Within HISS, MnAg<sub>5</sub> (Cmmm) is found to have a mean atomic volume of 17.8 Å³/atom.
α-SeO<sub>2</sub> (+6.75% shear strain between [110] and [001]) was studied in MGGAC, where its calculated energy band gap equals 4.35 eV.
Within PET-OMat-S (machine-learned potential), GaAl2P3 (P3m1) is found to have an incompressibility of 80 GPa.
CuAuBi2Te6 (Cm) was studied in HISS+SOC (remark: doubtful: the gap is so narrow that the bands may be crossed or inverted), where its calculated lowest direct band-gap energy E<sub>dir</sub> equals 0.230 eV.
FeAu<sub>2</sub>Ga (Fm-3m) was studied in DFT (PBEsol) (remark: not the ground state), where its μ<sub>orb</sub> of the most magnetic element equals 0.071 μ_B.
Within vdW-DF2, CdH2F4 (Fddd) is found to have a Debye temperature derived from elastic moduli of 313.3 K.
C4H6N4O3S2 (P-1) (at 2 GPa) was studied in HISS, where its calculated energy band gap equals 4.85 eV.
C<sub>10</sub>H<sub>9</sub>IN<sub>2</sub>O (P-1) was studied in r²SCAN+D3(BJ), where its mean atomic volume equals 10.7 Å³/atom.
PtSe<sub>2</sub> (P2<sub>1</sub>/c) was studied in r²SCAN+rVV10, where its formation energy per atom equals -0.33 eV atom⁻¹.
Mn2Co3Au3 (Pmmm) was studied in DFT (PBEsol) (remark: without LO-TO splitting), where its maximum zone-center phonon frequency (no LO-TO splitting) equals 242 cm^-1.
Within DFT (PBEsol), MgHgCd<sub>2</sub>Te<sub>4</sub> (R3m) is found to have an electron band mass of 0.04 mₑ.
Within PBEsol+SOC, Cu3Au-type PtNi<sub>3</sub> (+2% biaxial strain in the (111) plane) is found to have a total magnetic moment per atom of 0.56 Bohr magnetons per atom. As measured, unstrained PtNi3 (Cu3Au type (L1_2), ordered, Pm-3m) has a saturation moment per atom of 0.38 μB (annealed, ordered; extrapolated to 0 K).
Ni<sub>8</sub>CuAu<sub>3</sub> (P-6m2) (at 3 GPa) was studied in DFT (PBEsol), where its calculated energy band gap equals 0.00 eV.
Cs2ZnSi (Cmcm) (-1% biaxial strain in the (001) plane) was studied in HSEsol+SOC, where its calculated energy band gap equals 0.95 eV.
BaIrO<sub>2</sub> (Cmcm) was studied in hybrid DFT (HSE06), where its calculated energy band gap equals 0.00 eV.
Within MS0, FeS<sub>6</sub>F<sub>2</sub> (P-1) (spins alternating (010) planes) is found to have a total magnetic moment per atom of 0.00 Bohr magnetons per atom.
MgSr (Pm-3m) was studied in DFT-LDA, where its formation energy per atom equals -0.08 eV atom⁻¹.
WRu<sub>2</sub>Pt (Amm2) (-3% biaxial strain in the (001) plane) was studied in mBEEF, where its mean atomic volume equals 13.7 Å³/atom.
CaInI<sub>3</sub> (P2<sub>1</sub>/m) was studied in rVV10, where its electron band mass equals 0.59 mₑ.
Within DFT (r2SCAN), V7AlN2 (Fm-3m) is found to have a calculated energy band gap of 0.00 eV.
Within vdW-DF-cx+U, CuMoO<sub>4</sub>-III (+2% biaxial strain in the (001) plane) is found to have a highest spin magnetic moment among all atomic sites of 0.712 μ_B.
Within PET-OMat-S (machine-learned potential), Cs<sub>2</sub>NiBrCl<sub>5</sub> (I4mm) (+2.4% biaxial strain in the (001) plane) is found to have a mean atomic volume of 33.1 Å³/atom.
InGaAl5N7 (R3m) was studied in DFT (PBEsol) (remark: without LO-TO splitting), where its maximum zone-center phonon frequency (no LO-TO splitting) equals 846 cm^-1.
LaY<sub>2</sub>ScP<sub>4</sub> (Imma) was studied in DFT (r2SCAN), where its mean atomic volume equals 23.3 Å³/atom.